Task: estimate the r2SCAN meta-GGA result for orthorhombic La2CuO4.
Answer: density of states within about 0.4 eV of the Fermi energy 0.152 states/eV per atom

Task: estimate the r2SCAN meta-GGA result for lead replacing titanium in orthorhombic titanium boride TiB (Pnma) (12.5% Pb).
Answer: density of states within about 0.4 eV of the Fermi energy 0.458 states/eV per atom

Task: estimate the GGA-PBEsol result for a neutral hydrogen interstitial defect in hexagonal intermetallic Ti6CoGa2 (P-62m) (27-atom cell).
Answer: density of states within about 0.4 eV of the Fermi energy 1.105 states/eV per atom

Task: estimate the r2SCAN meta-GGA result for tetragonal intermetallic Ir3Rh (P4/mmm).
Answer: density of states within about 0.4 eV of the Fermi energy 0.978 states/eV per atom

Task: estimate the GGA-PBEsol result for a neutral hydrogen interstitial defect in tetragonal intermetallic RhPd8 (I4/mmm) (27-atom cell).
Answer: density of states within about 0.4 eV of the Fermi energy 1.666 states/eV per atom

Task: estimate the r2SCAN+SOC result for zinc replacing aluminum (9-fold site) in tetragonal intermetallic LaIrAl6 (P4/mmm) (1 in 24).
Answer: density of states within about 0.4 eV of the Fermi energy 0.322 states/eV per atom

Q: What does GGA-PBEsol give for a neutral ruthenium monovacancy (site 5 of 8) in orthorhombic ordered W0.75Mo0.25Ru3 (Pmm2) (32-atom cell)?
A: The density of states within about 0.4 eV of the Fermi energy is 0.977 states/eV per atom.

Q: What does HSE06 hybrid DFT give for a neutral gallium monovacancy (6-fold site) in monoclinic intermetallic Ca3Cu2Ga9 (C2/m) (28-atom cell)?
A: The density of states within about 0.4 eV of the Fermi energy is 0.232 states/eV per atom.

Q: What does r2SCAN meta-GGA give for a neutral boron monovacancy in cubic titanium iridium boride Ti2Ir6B (Fm-3m) (36-atom cell)?
A: The density of states within about 0.4 eV of the Fermi energy is 0.330 states/eV per atom.

Task: estimate the DFT-LDA result for a neutral S vacancy (site 1 of 2) in Pt3S2Se2Te2 (P3m1) (36-atom cell).
Answer: density of states within about 0.4 eV of the Fermi energy 0.365 states/eV per atom

Q: What does DFT-LDA give for tantalum replacing tungsten in hexagonal titanium tungsten molybdenum telluride Ti2WMoTe8 (P-6m2) (1 in 4)?
A: The density of states within about 0.4 eV of the Fermi energy is 0.531 states/eV per atom.

Task: estimate the HSE06 hybrid DFT result for a neutral S vacancy (site 7 of 8) in a sheet of SnTiNb2S8 (36-atom cell).
Answer: density of states within about 0.4 eV of the Fermi energy 0.164 states/eV per atom

Q: What does HSE06 hybrid DFT give for phosphorus replacing copper in orthorhombic Cu2GeSe3 (1 in 10)?
A: The density of states within about 0.4 eV of the Fermi energy is 0.014 states/eV per atom.

Task: estimate the HSE06 hybrid DFT result for trigonal hafnium palladium silicide HfPdSi (P31m).
Answer: density of states within about 0.4 eV of the Fermi energy 0.298 states/eV per atom

Q: What does GGA-PBEsol give for gallium replacing tin (next to 2 Au, 3 Cu and 6 U) in hexagonal intermetallic U2CuAuSn2 (P-6m2) (25% Ga)?
A: The density of states within about 0.4 eV of the Fermi energy is 1.458 states/eV per atom, the spin polarization ratio near the Fermi energy is 37.36 %, the total spin magnetic moment of the cell is 9.919 Bohr magnetons and the largest local magnetic moment (spin contribution) is 1.800 Bohr magnetons.

Q: What does r2SCAN meta-GGA give for rhombohedral intermetallic Mo2V3Co (R-3m)?
A: The density of states within about 0.4 eV of the Fermi energy is 1.234 states/eV per atom, the isotropic shear modulus μ (Hill approximation) is 76.41 GPa, the modulus of elasticity (Hill average) is 207.1 GPa, the C11 is 341.5 GPa, the C12 is 174.5 GPa and the C13 is 177.0 GPa.